Simulation summary

At the rev-vdW-DF2 level, OH adsorbed on Mo(110) precovered with 8.0 O per nm² (1.12 nm² cell) shows a net adsorbate charge (Bader partitioning of the electron density) of -0.58 e, an adsorption-induced work function shift Δφ of -0.33 eV and a highest-frequency harmonic mode of the adsorbate of 3608 cm-1.
At the rev-vdW-DF2 level, HCOOH adsorbed on Ru(0001) precovered with 9.8 CO per nm² (1.02 nm² cell) shows a net adsorbate charge (Bader partitioning of the electron density) of 0.08 e, an adsorption-induced work function shift Δφ of -0.48 eV and a highest-frequency harmonic mode of the adsorbate of 3297 cm-1.